Calculated properties

crystal, space group, case, measured, theory, remark, result
MnCu2Sn, "I4/mmm, #139", -, "MnCu2Sn (Heusler, Fm-3m): ordered moment = 4.1 μB (for Mn)", r2SCAN, not the ground state, density of states within about 0.4 eV of the Fermi level 0.372 states/eV per atom; largest spin moment on one atom 3.685 μB
Ti3VMo4Pd4, "Pmm2, #25", -, -, HSE06, -, density of states within about 0.4 eV of the Fermi level 0.476 states/eV per atom
Cu2NCl, "P-6m2, #187", -, -, r²SCAN+D3(BJ), -, density of states within about 0.4 eV of the Fermi level 0.630 states/eV per atom; spin polarisation near the Fermi level -15.77 %; largest spin moment on one atom 0.584 μB
HfZr4Se5Te5, "P3m1, #156", -1.5% strain applied along the [1-100] axis, -, HSE06, -, density of states within about 0.4 eV of the Fermi level 0.157 states/eV per atom